- Ca2MnPd3Sb4 in P-4m2: r2SCAN site moments (Mn) 4.05 μB
- monoclinic Ca3O6Se in P21/c: r2SCAN energy above hull 9 meV/atom, cohesive energy 4.95 eV/atom, density 4.06 g/cm³
- AgMoSbO6 in P-31c: r2SCAN bulk over shear modulus 3.41, longitudinal sound speed 4.35 km/s, transverse sound speed 1.99 km/s, mean sound speed 2.25 km/s, Debye temperature 283 K, minimum lattice thermal conductivity 0.83 W/(m K)
- tetragonal FeIr9Ta2 in P4/mmm: r2SCAN resistivity times mean free path along worst axis 24.6 ×10⁻¹⁶ Ω m²
- Sc3PTe in P21/m: r2SCAN mean Bader basin volume (Sc) 14.1 Å³, mean Bader basin volume (P) 29.5 Å³, mean Bader basin volume (Te) 37.4 Å³
- monoclinic AgCaLuS3 in C2/m: r2SCAN hole mass (along b) 0.29 m_e, hole mass (along c) 0.68 m_e, hole mass (normal to the bc plane) 17 m_e
- CeY2NpO8 in Pmmm: r2SCAN hole mass (along a) 4.0 m_e, hole mass (along b) 17 m_e
- Fr2Zr(PO4)2 in P-3m1: r2SCAN r2SCAN gap without the coupling 4.76 eV
- Ba3Ag3Al8 in Immm: r2SCAN mean interband ε2 from 800 to 2500 nm 33
- monoclinic In2S5 in C2/c: HSE06 calculated band gap 1.9 eV
- Ru2AlAs in P4/mmm: r2SCAN plasma frequency 5.55 eV, rms Fermi velocity 8.07 ×10⁵ m/s, resistivity times mean free path 13.5 ×10⁻¹⁶ Ω m², lowest plasma frequency 5.40 eV, highest plasma frequency 5.85 eV, resistivity times mean free path along best axis 12.9 ×10⁻¹⁶ Ω m²
- orthorhombic KLiS3Th in Cmcm: HSE06 calculated least direct gap 3.72 eV, calculated band gap with spin-orbit coupling 3.70 eV, calculated least direct gap with spin-orbit coupling 3.72 eV
- HfZn3 in P63/mmc: r2SCAN nearest neighbours (Zn–Zn) 2.68 Å, nearest neighbours (Hf–Zn) 2.78 Å
- tetragonal C12A7 in I-4: r2SCAN bulk over shear modulus 1.96, longitudinal sound speed 8.12 km/s, transverse sound speed 4.47 km/s, mean sound speed 4.99 km/s, Debye temperature 608 K, minimum lattice thermal conductivity 1.6 W/(m K) [measured: Ca12Al14O33 (I-43d): Debye temperature 604 K (calorimetric, electride C12A7:e-, most free O2- ions replaced by electrons, heat capacity)]
- orthorhombic Ir2Mg2RhSnY3 in Amm2: r2SCAN electrons per atom (filled shells, Y 4d) 2.1, band centre from the Fermi level (filled shells, Y 4d) -2.52 eV, electrons per atom (filled shells, Rh 4d) 8.7, band centre from the Fermi level (filled shells, Rh 4d) -2.40 eV, electrons per atom (filled shells, Ir 5d) 8.3, band centre from the Fermi level (filled shells, Ir 5d) -2.42 eV
- hexagonal LaRh6SbSi3 in P-6m2: r2SCAN formation energy -0.9 eV/atom